Calculated properties

Task: estimate the rev-vdW-DF2 result for the band of the O-H stretch of hydrogen-bonded OH bonded to Ta (one mode per cell) at the reacting site before the step Ta-O-H* + HfCl4 → Ta-O-HfCl3* + HCl (earlier: TaCl5 binds at O-H and loses Cl as HCl, then H2O replaces the grafted group's Cl with OH, releasing HCl (four times)) on hydroxylated α-cristobalite SiO2(101) (single silanols, 4.9 OH/nm²) (lateral cell size 1.6 nm²) (remark: not checked against measurements).
Answer: infrared band strength per cell for out-of-plane polarisation 190 km/mol

Q: What does PBEsol give for the band of the wag of NH2 bonded to Si (2 modes per cell) at the reacting site after the step N-H* + HfCl4 → N-HfCl3* + HCl on fully passivated Si(100)-2×1 with one NH2 on each dimer atom along one side of the row and one H on each along the other (lateral cell size 1.2 nm²) (remark: not checked against measurements; the product may have lower forms; rough, from few k-points)?
A: The in-plane IR intensity per cell (x + y) is 180 km/mol.

Task: estimate the PBEsol result for the band of the rock of CH3 bonded to Si (mixed with the rock of CH3 bonded to Mo and Si; the lower in wavenumber of 2 such; one mode per cell) at the reacting site after the step SiHMe3 → SiMe3* + H* on bare molybdenum (110) substrate (lateral cell size 1.1 nm²) (remark: not checked against measurements; the product may have lower forms).
Answer: infrared band strength per cell for out-of-plane polarisation 1.5 km/mol

Task: estimate the PBEsol result for the band of the bend of OH bonded to Al and Hf (the lower in wavenumber of 2 such; one mode per cell) at the reacting site after the step O-H* + Hf(NMe2)4 → O-Hf(NMe2)3* + HNMe2 on AlN(10-10) with OH and H coadsorbed one per site on all first-layer Al and N atoms respectively (lateral cell size 0.9 nm²) (remark: not checked against measurements; the product may have lower forms; less sure, as it couples to atoms that were held; rough, from few k-points).
Answer: in-plane IR intensity per cell (x + y) 160 km/mol

Task: estimate the rev-vdW-DF2 result for the band of the antisymmetric Ru-O stretch of O bonded to C and three Ru (mixed with the skeletal bend at Ru bonded to O and 9 Ru; 2 modes per cell) at the reacting site before the step OMe* → O* + CH3* (earlier: OMe is adsorbed alone) on bare ruthenium (0001) substrate (lateral cell size 1.0 nm²) (remark: not checked against measurements).
Answer: infrared band strength per cell for out-of-plane polarisation 0.1 km/mol

Task: estimate the PBEsol result for the band of the W-O stretch of OH bonded to Ga and W (one mode per cell) at the reacting site after the step O-WF5* + H2O → O-WF4(OH)* + HF (earlier: WF6 binds at O-H and loses F as HF) on amorphous InGaZnO4 surface model (OH coverage = 6.9 nm⁻²) (lateral cell size 1.2 nm²) (remark: not checked against measurements; one small patch, and a learned potential made the glass; the product may have lower forms; rough, from few k-points).
Answer: in-plane IR intensity per cell (x + y) 45 km/mol

Q: What does PBEsol give for the band of the scissor of NH2 bonded to Si (7 modes per cell) at the reacting site before the step N-H* + HfI4 → N-HfI3* + HI on β-Si3N4(0001) with 6.0 NH2 and 6.0 NH per nm² (1.5 nm² cell) (remark: not checked against measurements)?
A: The infrared band strength per cell for out-of-plane polarisation is 210 km/mol.

Q: What does PBEsol give for the band of the symmetric Si-C stretch of CH3 bonded to Si (one mode per cell) at the reacting site before the step O-H* + O-SiMe2(NMe2)* → (O)2SiMe2* + HNMe2 (earlier: SiMe2(NMe2)2 binds at O-H and loses NMe2 as HNMe2) on hydroxylated α-Al2O3(0001) surface with 15.3 bridging OH groups per nm² (lateral cell size 1.4 nm²) (remark: not checked against measurements)?
A: The infrared band strength per cell for out-of-plane polarisation is 0.1 km/mol.